DFT results

Compound, Symmetry, Case, Theory, Remark, Calculated smallest direct gap [eV], lab value
PbH₂, Pnma, -, PBE0@PBE, -, 2.182, -
Pb₂YNbO₆, Fm3̄m, -, SCAN, -, 2.571, -
ScAl3N4, Pmm2, on the lattice of GaAl3N4, GW (G0W0 from PBEsol), -, 4.292, -
KNaSbNbO₆, F4̄3m, (110) plane strained biaxially by +1.5%, HSE06@PBE, -, 3.887, -
AlB₃N₄, C2/m, -, vdW-DF2, -, 3.095, -
MgSO4, Cmcm, "-2.25% uniaxial strain along [010], other dimensions held", PBE0@PBE, -, 8.912, -
hexagonal La2O3, P-3m1, +1% uniaxial strain along [0001], GW (G0W0 from PBEsol), -, 5.598, "La2O3 (C-form, Ia-3): optical gap = 5.6 eV (film, onset of strong absorption, UV absorption edge)"
HfSiO₄, F4̄3m, (001) plane strained biaxially by -0.8%, HSE06@PBE, -, 6.371, -
ZrSi₂O₆, C2, -, r²SCAN, -, 6.063, -
cubic SrTiO₃, Pm3̄m, (001) plane strained biaxially by -0.8%, GGA-PBE, -, 2.178, "unstrained SrTiO3 (cubic perovskite, Pm-3m): smallest direct gap = 3.75 eV (Γ-Γ)"
Cd3HgTe4, Pm, -, HSE06@PBE, -, 0.871, "Cd0.75Hg0.25Te (alloy, F-43m): optical gap = 1.15 eV (film, electrodeposited as x = 0.72, annealed at 300 C with Hg loss, optical absorption)"
NaYbSe₂, R3̄m, -, GGA-PBE, 4f levels left out, 2.954, -
AlBN2, P-3m1, -, HSE06, -, 3.442, -
SnGeO4, I41/a, -, GGA-PBEsol, -, 1.235, -
GaAlSe₃, C2/m, (001) plane strained biaxially by +2%, r²SCAN, -, 0.361, -
ScInN2, P4/mmm, -0.5% uniaxial strain along [110], GW (G0W0 from PBE), -, 1.248, -